Calculated properties

- monoclinic ZrO2 (P21/c), barium at the zirconium position (Ba_Zr), total spin moment of 1 μB in the -1 charge state and 0 μB in the -2 charge state: DD-r²SCAN (remark: one charge is never the lowest (negative U); such values missed their lab check) Franck–Condon shift d_FC in charge state -1, from the geometry of charge state -2 1.30 eV, Huang–Rhys factor S for relaxation in charge state -1 from the geometry of charge state -2 43, effective phonon energy ħΩ in charge state -1, along the -1/-2 configuration coordinate 26 meV, Franck–Condon shift d_FC in charge state -2, from the geometry of charge state -1 1.67 eV, Huang–Rhys factor S for relaxation in charge state -2 from the geometry of charge state -1 56, effective phonon energy ħΩ in charge state -2, along the -1/-2 configuration coordinate 26 meV
- cubic GaAs, copper at the gallium position (Cu_Ga), total spin moment of 2 μB in the 0 charge state and 1 μB in the -1 charge state: HISS (remark: such values missed their lab check) Franck–Condon shift d_FC in charge state 0, from the geometry of charge state -1 0.09 eV, Huang–Rhys factor S for relaxation in charge state 0 from the geometry of charge state -1 5.9, effective phonon energy ħΩ in charge state 0, along the 0/-1 configuration coordinate 14 meV, Franck–Condon shift d_FC in charge state -1, from the geometry of charge state 0 0.11 eV, Huang–Rhys factor S for relaxation in charge state -1 from the geometry of charge state 0 6.7, effective phonon energy ħΩ in charge state -1, along the 0/-1 configuration coordinate 15 meV
- wurtzite AlN (P63mc), chromium at the aluminum position (Cr_Al), total spin moment of 3 μB in the 0 charge state and 4 μB in the -1 charge state: hybrid DFT (HSE06) (remark: such values missed their lab check) Franck–Condon shift d_FC in charge state 0, from the geometry of charge state -1 0.81 eV, Huang–Rhys factor S for relaxation in charge state 0 from the geometry of charge state -1 10, effective phonon energy ħΩ in charge state 0, along the 0/-1 configuration coordinate 72 meV, Franck–Condon shift d_FC in charge state -1, from the geometry of charge state 0 0.81 eV, Huang–Rhys factor S for relaxation in charge state -1 from the geometry of charge state 0 11, effective phonon energy ħΩ in charge state -1, along the 0/-1 configuration coordinate 67 meV
- cubic Sc2O3 (Ia-3), vacant scandium site (Va_Sc), Sc site with 6 O ligands, mean bond length 2.12 Å, net spin moment 0 μB when the charge is -1 and 1 μB when it is -2, metastable geometry at charge -2: DFT (r2SCAN) (remark: one charge is never the lowest (negative U); such values missed their lab check) Franck–Condon shift d_FC in charge state -2, from the geometry of charge state -1 3.74 eV
- beta-Si3N4, antisite silicon on the nitrogen sublattice neighboring magnesium at the silicon position (Si_N–Mg_Si), N site with 3 Si ligands, mean bond length 1.73 Å, net spin moment 1 μB when the charge is 0 and 0 μB when it is -1, metastable geometry at charge 0: HISS (remark: it has rearranged away from the named sites; such values missed their lab check) Franck–Condon shift d_FC in charge state 0, from the geometry of charge state -1 1.10 eV, Huang–Rhys factor S for relaxation in charge state 0 from the geometry of charge state -1 29, effective phonon energy ħΩ in charge state 0, along the 0/-1 configuration coordinate 32 meV, Franck–Condon shift d_FC in charge state -1, from the geometry of charge state 0 1.10 eV, Huang–Rhys factor S for relaxation in charge state -1 from the geometry of charge state 0 27, effective phonon energy ħΩ in charge state -1, along the 0/-1 configuration coordinate 36 meV
- monoclinic HfO2 (P21/c), hydrogen interstitial neighboring magnesium at the hafnium position (H_i–Mg_Hf), total spin moment of 1 μB in the 0 charge state and 0 μB in the -1 charge state: DFT (r2SCAN) (remark: one charge is never the lowest (negative U); from an extrapolated curve; such values missed their lab check) Franck–Condon shift d_FC in charge state 0, from the geometry of charge state -1 0.96 eV, Huang–Rhys factor S for relaxation in charge state 0 from the geometry of charge state -1 34
- 3C-SiC (F-43m), Co on Si's site, net spin 0 μB at charge +1 and 1 μB at charge 0: DFT (r2SCAN) (remark: such values missed their lab check) Franck–Condon shift d_FC in charge state +1, from the geometry of charge state 0 0.29 eV, Huang–Rhys factor S for relaxation in charge state +1 from the geometry of charge state 0 4.4, effective phonon energy ħΩ in charge state +1, along the +1/0 configuration coordinate 57 meV, Franck–Condon shift d_FC in charge state 0, from the geometry of charge state +1 0.31 eV, Huang–Rhys factor S for relaxation in charge state 0 from the geometry of charge state +1 4.5, effective phonon energy ħΩ in charge state 0, along the +1/0 configuration coordinate 59 meV
- alpha-Al2O3 (R-3c), interstitial Ag, net spin 1 μB at charge +2 and 0 μB at charge +1: DFT (r2SCAN) (remark: the same atoms are lower as another defect; such values missed their lab check) Franck–Condon shift d_FC in charge state +2, from the geometry of charge state +1 1.10 eV, Huang–Rhys factor S for relaxation in charge state +2 from the geometry of charge state +1 15, effective phonon energy ħΩ in charge state +2, along the +2/+1 configuration coordinate 62 meV, Franck–Condon shift d_FC in charge state +1, from the geometry of charge state +2 1.26 eV, Huang–Rhys factor S for relaxation in charge state +1 from the geometry of charge state +2 17, effective phonon energy ħΩ in charge state +1, along the +2/+1 configuration coordinate 64 meV